DFT (PBEsol) gives a (11-20)-oriented surface of Ag1 Ni1 Pt2 in R-3m, #166 (4.1 Å thin film) a density of states within about 0.2 eV of the Fermi energy of 1.218 states/eV per atom, a near-E_F spin polarization of -64.04 % and a maximum local spin moment of 0.943 μ_B. r2SCAN meta-GGA predicts that the (100) surface of Pd4Au5 in I4/mmm (12.8 Å film) (remark: doubtful) has a density of states within about 0.2 eV of the Fermi energy of 0.669 states/eV per atom. DFT-LDA predicts that a (100)-oriented surface of Al1 Mg4 Pd1 in I422, #97 (6.7 Å thin film) (remark: doubtful) has a density of states within about 0.2 eV of the Fermi energy of 0.429 states/eV per atom. r2SCAN meta-GGA predicts that the (10-10) surface of MgYPd4Sn2 in R-3m (6.7 Å film) has a density of states within about 0.2 eV of the Fermi energy of 0.499 states/eV per atom. r2SCAN meta-GGA predicts that a (100)-oriented surface of Bi1 Pd4 Pt4 in I4/mmm, #139 (12.7 Å thin film) has a density of states within about 0.2 eV of the Fermi energy of 1.076 states/eV per atom. HSE12 gives a (11-20)-oriented surface of Be6 Ni1 Zn1 in R-3m, #166 (7.3 Å thin film) a density of states within about 0.2 eV of the Fermi energy of 0.190 states/eV per atom. r2SCAN meta-GGA predicts that a (10-10)-oriented surface of Cu1 Ni1 Sb2 in P-3m1, #164 (3.5 Å thin film) has a density of states within about 0.2 eV of the Fermi energy of 0.470 states/eV per atom. HISS predicts that a (111)-oriented film of Pt (≈9 Å thick, Pt → Pd substitution at the outermost Pt sites) has a density of states within about 0.2 eV of the Fermi energy of 1.224 states/eV per atom.